First-principles data

CdMgSSe [Pmm2] by DFT (PBE) => unit cell dimension a 4.210 angstrom, b-axis lattice constant 4.228 angstrom, lattice constant c 5.919 angstrom, D_calc 3.905 g/cm^3, mean nearest-neighbor separation 2.534 angstrom, mean interatomic distance between magnesium and its 4 nearest neighbouring atoms 2.533 angstrom
Ba3N [P-31m] by DFT (r2SCAN) => unit cell dimension a 7.760 angstrom, lattice constant c 7.029 angstrom
CaFCl [P3m1] by PBE+D3(BJ) => unit cell dimension a 3.938 angstrom, lattice constant c 13.49 angstrom, D_calc 2.599 g/cm^3, mean nearest-neighbor separation 2.503 angstrom, mean layer spacing 13.49 angstrom
SnTiO4 [Cmmm] by DFT (PBE) => unit cell dimension a 6.703 angstrom, b-axis lattice constant 6.728 angstrom, lattice constant c 3.095 angstrom, D_calc 5.487 g/cm^3, mean nearest-neighbor separation 2.000 angstrom, minimum atomic pair distance r_min 1.987 angstrom
NiMnSe2 [R3m] by rev-vdW-DF2 => unit cell dimension a 3.810 angstrom, lattice constant c 18.71 angstrom, D_calc 5.750 g/cm^3, mean nearest-neighbor separation 2.363 angstrom, mean layer spacing 6.237 angstrom
Zn6S5Se [P3m1] by DFT (PBE) => unit cell dimension a 3.882 angstrom, lattice constant c 19.05 angstrom
tantalum pentoxide [Cmmm], Cl dopant on an O site (ClO) (site 3 of 3), 1/20 substitution by DFT-LDA => unit cell dimension a 3.838 angstrom, b-axis lattice constant 13.29 angstrom, lattice constant c 3.826 angstrom, mean dopant-site bond length (CN = 2) 2.436 angstrom, relative change in mean atomic volume 2.491 %
AuCu3Sn4 [P2/m] by DFT (PBE) => unit cell dimension a 5.211 angstrom, b-axis lattice constant 4.256 angstrom, lattice constant c 7.382 angstrom
TiPBr [Pmmn], Nb dopant on a Ti site (NbTi), 1/8 substitution by PBE+D3(BJ) => unit cell dimension a 3.502 angstrom, b-axis lattice constant 4.837 angstrom, lattice constant c 7.542 angstrom, mean dopant-site bond length (CN = 6) 2.527 angstrom, relative change in mean atomic volume -0.460 %
ScLa3O6 [R3], Hf dopant on a La site (HfLa) (site 3 of 3), 1/9 substitution by DFT (PBEsol) => unit cell dimension a 5.852 angstrom, lattice constant c 17.08 angstrom, mean dopant-site bond length (CN = 6) 2.118 angstrom, relative change in mean atomic volume -1.581 %
CuPt-type In0.5Ga0.5P, Hg dopant on an In site (HgIn), 1/7 substitution by DFT (PBEsol) => unit cell dimension a 3.978 angstrom, lattice constant c 19.79 angstrom, mean dopant-site bond length (CN = 4) 2.494 angstrom, relative change in mean atomic volume -0.470 %
PtTiGe [R3m], -0.5% biaxial strain in the (111) plane by DFT (PBEsol) => unit cell dimension a 4.165 angstrom, lattice constant c 10.29 angstrom